Calculated properties

formula & symmetry & theory & result & experiment \\
\hline
barium polonide & Fm-3m, #225 & r2SCAN & calculated density 6.16 g/cm^3; ΔE vs. competing phases -281 meV/atom; atomization energy per atom 3.99 eV per atom & density = 6.3 g/cm³ (halite type) \\
La2In3Sn3 & P4mm & r2SCAN & calculated density 7.38 g/cm^3; ΔE vs. competing phases 2 meV/atom; atomization energy per atom 3.70 eV per atom; density of states at the Fermi energy 0.52 per eV per atom & - \\
Sr$_3$Ge$_2$P$_4$ & P2$_1$/c, #14 & r2SCAN+rVV10 & calculated density 3.90 g/cm^3; ΔE vs. competing phases -55 meV/atom; atomization energy per atom 4.09 eV per atom & - \\
BaTi2Nb2O6 & P4/mmm & HSE06 & calculated density 6.28 g/cm^3; ΔE vs. competing phases 39 meV/atom & - \\
Tm$_3$InN & Pm-3m, #221 & r2SCAN & calculated density 10.16 g/cm^3; ΔE vs. competing phases -87 meV/atom; density of states at the Fermi energy 0.37 per eV per atom & - \\
In4Se3S & Cm & r2SCAN+rVV10 & calculated density 5.27 g/cm^3; ΔE vs. competing phases 6 meV/atom; atomization energy per atom 3.38 eV per atom & - \\
Sc$_3$Hf$_4$N$_8$ & C2/m, #12 & r2SCAN & calculated density 8.77 g/cm^3; ΔE vs. competing phases 79 meV/atom; atomization energy per atom 7.02 eV per atom; density of states at the Fermi energy 0.11 per eV per atom & - \\
CuHg$_2$AlS$_4$ & I-4, #82 & r2SCAN & calculated density 5.90 g/cm^3; ΔE vs. competing phases 16 meV/atom; atomization energy per atom 3.12 eV per atom & - \\
Hf$_4$ZrC$_4$ & I4/m, #87 & r2SCAN & calculated density 11.21 g/cm^3; ΔE vs. competing phases 28 meV/atom; atomization energy per atom 7.87 eV per atom; density of states at the Fermi energy 0.21 per eV per atom & - \\
Ti$_6$C$_5$ & P-3m1, #164 & PBEsol & calculated density 4.87 g/cm^3; ΔE vs. competing phases 71 meV/atom; density of states at the Fermi energy 0.47 per eV per atom & - \\
hP16-tungsten triboride & - & r2SCAN & calculated density 9.81 g/cm^3; ΔE vs. competing phases 11 meV/atom; atomization energy per atom 6.94 eV per atom; density of states at the Fermi energy 0.06 per eV per atom & - \\
Li$_2$MgSiS$_4$ & Pmn2$_1$, #31 & r2SCAN+rVV10 & calculated density 2.03 g/cm^3; ΔE vs. competing phases -1 meV/atom; atomization energy per atom 4.11 eV per atom & - \\
cesium zinc phosphate & Pna2$_1$, #33 & r2SCAN & calculated density 4.14 g/cm^3; ΔE vs. competing phases -70 meV/atom; atomization energy per atom 4.73 eV per atom & - \\
germanium monoxide & P2$_1$2$_1$2$_1$, #19 & r2SCAN+rVV10 & calculated density 4.95 g/cm^3; ΔE vs. competing phases 212 meV/atom; atomization energy per atom 4.67 eV per atom & - \\
Ti$_2$TaTl & P4/mmm, #123 & r2SCAN & calculated density 10.76 g/cm^3; ΔE vs. competing phases 15 meV/atom; atomization energy per atom 4.89 eV per atom; density of states at the Fermi energy 0.74 per eV per atom & - \\
Fe$_4$Ge$_3$As & Pm, #6 & r2SCAN & calculated density 7.78 g/cm^3; ΔE vs. competing phases 95 meV/atom; atomization energy per atom 4.12 eV per atom; density of states at the Fermi energy 0.49 per eV per atom & - \\